Task: estimate the DFT (PBE) result for AlIn3O6 (space group R3, no. 146) (remark: doubtful).
Answer: directional harmonic mean hole mass ⟨1/m_h*⟩⁻¹ 2.962 mₑ